Within r2SCAN meta-GGA, Ca₃RhBi₃ (C2/m, monoclinic) is found to have a mass density of 7.07 g cm⁻³, a formation energy ΔEcp relative to the most competing phases of 84 meV per atom, a cohesive energy per atom of 3.40 eV per atom and a density of states at the Fermi level of 0.56 per eV per atom. Within r²SCAN+U, Ti₂RuO₅ (P2₁/c, monoclinic) is found to have a mass density of 5.44 g cm⁻³, a formation energy ΔEcp relative to the most competing phases of 93 meV per atom and a density of states at the Fermi level of 0.15 per eV per atom. Within r²SCAN+rVV10, GaMoSbSe₅ (P1̄, triclinic) is found to have a mass density of 5.77 g cm⁻³, a formation energy ΔEcp relative to the most competing phases of 42 meV per atom and a cohesive energy per atom of 3.72 eV per atom. Within optB86b-vdW, TiTl₂ (C2/m, monoclinic) is found to have a mass density of 10.98 g cm⁻³, a formation energy ΔEcp relative to the most competing phases of 366 meV per atom and a density of states at the Fermi level of 0.59 per eV per atom. As measured, GeTeS (α) has a density of 5.1 g/cm³. Within r²SCAN+rVV10, GeTeS (P2₁/c, monoclinic) is found to have a mass density of 4.21 g cm⁻³, a formation energy ΔEcp relative to the most competing phases of 22 meV per atom and a cohesive energy per atom of 3.41 eV per atom. When AlPO4 (trigonal, P3121) is measured, the density is 2.556 g/cm³ (single crystal, 298 K). AlPO₄ (P2₁/c, monoclinic) was studied in r2SCAN meta-GGA, where its mass density equals 2.39 g cm⁻³, its formation energy ΔEcp relative to the most competing phases equals 27 meV per atom and its cohesive energy per atom equals 5.89 eV per atom. In3N (P3m1) was studied in r2SCAN meta-GGA, where its mass density equals 7.03 g cm⁻³ and its cohesive energy per atom equals 3.04 eV per atom. TcMn₂Os (Pmm2, orthorhombic) (no spin) was studied in r2SCAN meta-GGA, where its mass density equals 13.40 g cm⁻³, its cohesive energy per atom equals 4.96 eV per atom and its density of states at the Fermi level equals 1.03 per eV per atom. Within r2SCAN meta-GGA, ReCoCu₂AuGe (C2/m, monoclinic) is found to have a mass density of 12.94 g cm⁻³, a formation energy ΔEcp relative to the most competing phases of 83 meV per atom, a cohesive energy per atom of 4.53 eV per atom and a density of states at the Fermi level of 0.43 per eV per atom. Measurements on HfN (Fm-3m) find a density of 13840 kg/m³, or 13.84 g/cm³. Measurements on HfN (NaCl type, Fm-3m) find a cohesive energy of 8.03 eV per atom. HfN (P63/mmc) (no spin) was studied in r2SCAN meta-GGA, where its mass density equals 13.55 g cm⁻³, its cohesive energy per atom equals 7.34 eV per atom and its density of states at the Fermi level equals 0.167 per eV per atom. MnFeCo₂ (Fm3̄m, cubic) was studied in r2SCAN meta-GGA, where its mass density equals 8.27 g cm⁻³, its formation energy ΔEcp relative to the most competing phases equals 19 meV per atom, its cohesive energy per atom equals 4.52 eV per atom and its density of states at the Fermi level equals 0.38 per eV per atom. Within r2SCAN meta-GGA, LaY₂PdAl₃Si₂ (Amm2, orthorhombic) is found to have a mass density of 5.08 g cm⁻³, a formation energy ΔEcp relative to the most competing phases of 30 meV per atom, a cohesive energy per atom of 4.84 eV per atom and a density of states at the Fermi level of 0.37 per eV per atom. Experimentally, P4O10 (amorphous) has a cohesive energy of 1626.8 kcal/mol, or 5.0389 eV per atom (298 K, thermochemical). Experimentally, P4O10 (phase not stated) has a density of 2300 kg/m³ (298 K). Within r²SCAN+rVV10, P2O5 (Pmn21) is found to have a mass density of 2.79 g cm⁻³, a formation energy ΔEcp relative to the most competing phases of 24 meV per atom and a cohesive energy per atom of 5.19 eV per atom. Cr₂Si (Cmcm, orthorhombic) was studied in r2SCAN meta-GGA, where its mass density equals 5.81 g cm⁻³, its formation energy ΔEcp relative to the most competing phases equals 69 meV per atom, its cohesive energy per atom equals 4.01 eV per atom and its density of states at the Fermi level equals 0.47 per eV per atom. Al(NO3)2F (Cmcm) was studied in r²SCAN+rVV10, where its mass density equals 2.52 g cm⁻³, its formation energy ΔEcp relative to the most competing phases equals -6 meV per atom and its cohesive energy per atom equals 4.37 eV per atom. In₄As₂S₃ (P1, triclinic) was studied in r²SCAN+rVV10, where its mass density equals 4.70 g cm⁻³, its formation energy ΔEcp relative to the most competing phases equals 61 meV per atom and its cohesive energy per atom equals 3.41 eV per atom.